DFT results

amorphous HfO2 with 6.7 × 10¹⁴ F atoms/cm², MoF6 adsorbed, in-plane cell area 1.19 nm² by HSE06-D3(BJ)//r²SCAN+rVV10 (remark: not checked against measurements; includes a rearrangement of the surface; one patch of a glass that a learned potential made; the slab has a lower form) -> molecular adsorption energy (negative if bound) -1.49 eV
gas-phase reaction RuF3 + H2 → RuHF2 + HF by PBE0-D3(BJ) -> magnitude of the transition state's imaginary frequency 1057 cm-1, H-H distance in the transition state (breaking bond) 1.058 Å, Ru-F distance in the transition state (breaking bond) 2.056 Å, F-H distance in the transition state (forming bond) 1.169 Å, Ru-H distance in the transition state (forming bond) 1.760 Å